DFT results

ordered CaMg1.5Zn0.5 (space group R-3m), point defect Sn_{Zn}, 1 in every 4 substituted; DFT-LDA (remark: doubtful: it includes the strain energy of another functional's geometry); substitution energy -1.4 eV
ScIr6Si4 (space group P-6m2), point defect Bi_{Si} (6-fold site), 1 in every 12 substituted; SevenNet-l3i5 (machine-learned potential); substitution energy 3.3 eV